Calculations on a H_i center in 3C-SiC (3C polytype, charge 0, spin 1/2, about Cs symmetry, nucleus: C with 1 H at 1.08 Å and 3 Si at 1.87 Å, 2.74 Å from the atom with the most spin) with DD-PBE0 on HSE06 geometries (remark: this charge is never the stable one; the cell is far too small for this state) yield an A_iso(¹³C) of 39.7 MHz, a b(¹³C) (where A∥ = a + 2b) of 1.11 MHz and a local spin population from Voronoi analysis of 0.012 electrons.